reactant complex of the gas-phase protolysis Ni(tmeda)Cl2 + N2H4 → Ni(NH2NH)(tmeda)Cl + HCl, triplet; tmeda: tetramethylethylenediamine by ωB97X-V -> Ni-Cl distance (bond that the reaction breaks) 2.31 Å, Ni-Cl Mayer bond order (bond that the reaction breaks) 0.68, H-N distance (bond that the reaction breaks) 1.02 Å, H-N Mayer bond order (bond that the reaction breaks) 0.97, Ni-N distance (bond that the reaction forms) 2.13 Å, Ni-N Mayer bond order (bond that the reaction forms) 0.43
gaseous NiCl2(CO) by PBE0-D3(BJ) (remark: a ground state's spin is unsure) -> Ni-Cl distance (centre to ligand) 2.106 Å, Ni-C distance (centre to ligand) 1.959 Å, intrinsic atomic orbital charge on the central Ni 1.14 e, Bader charge on the central Ni 1.07 e
reactant complex of the gas-phase ligand exchange Ni(acac)2 + AlCl3 → Ni(acac)Cl + Al(acac)Cl2, triplet; acac: acetylacetonate by ωB97X-D3(BJ) -> Ni-Cl distance (additional bond between the two reactants) 2.70 Å, Ni-Cl Mayer bond order (additional bond between the two reactants) 0.22, total Hirshfeld charge on the first reactant's atoms 0.14 e, net spin population on the first reactant's atoms 1.94